Cl3CsIIn2Tl in Pm, no. 6, on the lattice of RbTlIn2ICl3; GGA-PBEsol; average nearest-neighbour interatomic distance 2.964 Å; average distance from the Cs site to its 6 nearest neighbors 3.442 Å
Bi4CsTe6 in C2/m, no. 12, +2% biaxial strain in the (100) plane, other dimensions held; HSE; average nearest-neighbour interatomic distance 3.118 Å; shortest Bi–neighbor distance in the first coordination shell 2.965 Å; maximum distance from Bi to its first-shell neighbors 3.578 Å
GePt6Si2 in Fmmm, no. 69, +1.6% biaxial strain in the (001) plane, other dimensions held; r²SCAN; average nearest-neighbour interatomic distance 2.512 Å; shortest Si–neighbor distance in the first coordination shell 2.506 Å; maximum distance from Si to its first-shell neighbors 2.514 Å
quartz (O2Si) in P3_221, no. 154, +3% shear strain between [0001] and [11-20]; HSE; average nearest-neighbour interatomic distance 1.608 Å; shortest Si–neighbor distance in the first coordination shell 1.604 Å; maximum distance from Si to its first-shell neighbors 1.616 Å
ordered AlAs0.75Sb0.25 in R3m, no. 160, +2% uniaxial strain along [0001], other dimensions held; HSE; average nearest-neighbour interatomic distance 2.506 Å; shortest As–neighbor distance in the first coordination shell 2.488 Å; maximum distance from As to its first-shell neighbors 2.504 Å
Si3Sn4 in R3m, no. 160, +2% biaxial strain in the (0001) plane, other dimensions held; r²SCAN; average nearest-neighbour interatomic distance 2.621 Å; shortest Sn–neighbor distance in the first coordination shell 2.617 Å; maximum distance from Sn to its first-shell neighbors 2.855 Å
ordered Mg0.75Hg0.25S0.75Se0.25 in Amm2, no. 38, on the lattice of Cd3HgS3Se; GGA-PBEsol; average nearest-neighbour interatomic distance 2.525 Å; average distance from the Mg site to its 4 nearest neighbors 2.537 Å
F3Sc in Pm-3m, no. 221, -3% uniaxial strain along [110], other dimensions held; GGA-PBEsol; average nearest-neighbour interatomic distance 1.991 Å; shortest Sc–neighbor distance in the first coordination shell 1.983 Å; maximum distance from Sc to its first-shell neighbors 2.013 Å
AuCuSn in R-3m, no. 166, on the lattice of CuInSn; GGA-PBEsol; average nearest-neighbour interatomic distance 2.662 Å; average distance from the Au site to its 10 nearest neighbors 2.931 Å
B7BrMn3O13 in F-43c, no. 219, spins up-up-down; GGA-PBEsol; average nearest-neighbour interatomic distance 1.599 Å
H6PbZn in R-3m, no. 166, on the lattice of NiPbH6; r²SCAN; average nearest-neighbour interatomic distance 1.223 Å; average distance from the Zn site to its 6 nearest neighbors 1.976 Å
Rb2GeSb2 in Ibam, on the lattice of Rb2SnSb2; HSE; average nearest-neighbour interatomic distance 3.144 Å; average distance from the Ge site to its 4 nearest neighbors 2.710 Å
Ge5Se12Sn in C2, no. 5, +2% uniaxial strain along [100], other dimensions held; r²SCAN; average nearest-neighbour interatomic distance 2.381 Å; shortest Sn–neighbor distance in the first coordination shell 2.552 Å; maximum distance from Sn to its first-shell neighbors 2.563 Å
FeLu4Mg3 in P4/mmm, no. 123, on the lattice of Lu4FeZn3; r²SCAN; average nearest-neighbour interatomic distance 2.915 Å; average distance from the Mg site to its 14 nearest neighbors 3.185 Å
Se2Te4Ti2Zr in P3m1, no. 156, +1.6% biaxial strain in the (0001) plane, other dimensions held; r2SCAN+rVV10; average nearest-neighbour interatomic distance 2.783 Å; shortest Ti–neighbor distance in the first coordination shell 2.661 Å; maximum distance from Ti to its first-shell neighbors 2.803 Å
AsO2Ti3 in P-3m1, no. 164, on the lattice of Ti3PO2; r²SCAN; average nearest-neighbour interatomic distance 2.195 Å; average distance from the As site to its 6 nearest neighbors 2.556 Å